SCAN gives Cd₂PtY₃ (#164) (remark: doubtful: it includes the strain energy of another functional's geometry) a heat of formation of -0.80 eV per atom.

LDA predicts that GaIrCr (#156) (remark: doubtful) has a near-Fermi-level density of states (DOS, window half-width ≈ 0.2 eV) of 0.745 states/eV per atom, a spin polarisation in the vicinity of the Fermi level of 64.78 % and a largest on-site spin moment of 2.458 Bohr magnetons.

HSE predicts that Al₂Ga₂NP₃ (#156) (+3% uniaxial strain along [0001]) has an average Poisson strain of -0.493 %.

r²SCAN predicts that PtMnSi₂ (#4) (remark: doubtful: it includes the strain energy of another functional's geometry) has a heat of formation of -0.33 eV per atom.

r²SCAN predicts that ZnMg₄Se₅ (#166) has a heat of formation of -1.27 eV per atom.

r²SCAN predicts that GaNi₂Ti (#123) (+1.6% biaxial strain in the (001) plane) has a near-Fermi-level density of states (DOS, window half-width ≈ 0.2 eV) of 0.779 states/eV per atom, a mean carrier speed at the Fermi energy of 2.537 10⁵ m/s, an E_strained − E_unstrained of 4.600 meV atom⁻¹ and a half-trace of the in-plane stress tensor (compression negative) of 3.624 GPa.

r²SCAN predicts that AuAgLa₆O₁₂ (#12) has a volume per atom of 15.5 Å3/atom.

HSE gives InAlNb₆ (#200) a heat of formation of -0.15 eV per atom.

HSE predicts that AlGaPt₂Sr (#119) (remark: doubtful: it includes the strain energy of another functional's geometry) has a heat of formation of -0.99 eV per atom.

r²SCAN gives SrZrSbPO8 (Cm) (on the lattice of SrZrSbAsO8) (remark: doubtful) an orientationally averaged effective hole mass (harmonic average) of 4.776 mₑ.

GGA-PBEsol predicts that SrRb₂F₂I₂ (#139) has a bulk modulus of 19 GPa.

GGA-PBEsol gives ReLaNa₂N₄ (#82) a m_e* of 0.83 mₑ.

HSE predicts that Fe₃RhTa₄ (#123) (+2.25% shear strain between [100] and [001]) has a calculated E_gap of 0.00 eV.

BEEF-vdW gives Ru₂MnMg (#166) (+1.5% biaxial strain in the (0001) plane) a total magnetic moment per atom of 0.00 Bohr magnetons per atom.

r²SCAN gives Hf3WCo2Ge3 (Amm2) a Debye temperature derived from elastic moduli of 370.8 K.

LAK gives Ti4FeRh (P4/mmm) a near-Fermi-level density of states (DOS, window half-width ≈ 0.2 eV) of 0.700 states/eV per atom.

HSE predicts that In3AlO6 (Cmc21) (remark: doubtful: the result may have an error that comes from the set-up or the analysis) has a ⟨d⟩ from the In site to its 7 NNs of 2.324 Å.

HSE gives Ba2SrFeS6 (I4/m) a calculated E_gap of 0.00 eV.

PBEsol+SOC predicts that OsCaBa₂O₆ (#87) (remark: not the ground state; doubtful: the run may have ended in a false, metastable or unconverged electronic or spin state) has a near-Fermi-level density of states (DOS, window half-width ≈ 0.2 eV) of 0.551 states/eV per atom, a largest on-site spin moment of 0.514 Bohr magnetons and a largest absolute orbital contribution to an atom's magnetic moment of 0.174 Bohr magnetons.

GGA-PBEsol predicts that Na5HF4 (C2/m) has a volume per atom of 12.6 Å3/atom.

MACE-MPA-0 (machine-learned potential) predicts that PbInTi₄N₂ (#187) (-2.4% biaxial strain in the (0001) plane) has an E_strained − E_unstrained of 15.76 meV atom⁻¹ and a half-trace of the in-plane stress tensor (compression negative) of -7.261 GPa.

PET-OMat-S (machine-learned potential) predicts that Ba2Au3In4Ga (P-4m2) (-0.5% biaxial strain in the (100) plane) has a volume per atom of 27.1 Å3/atom.

r²SCAN predicts that IrSbSe (#14) has a heat of formation of -0.54 eV per atom.

r²SCAN gives TiHf₂O₅ (#36) a largest on-site spin moment of 1.325 Bohr magnetons.